First-principles data

[DFT (r2SCAN)] monoclinic PtSi₄Ti₃ [Pm], uniaxial [001] strain of +1.5%, laterally clamped: density of states within about 0.2 eV of the Fermi level = 0.552 states/eV per atom, energy relative to the unstrained cell = 1.331 meV/atom, uniaxial stress, positive in tension = 2.211 GPa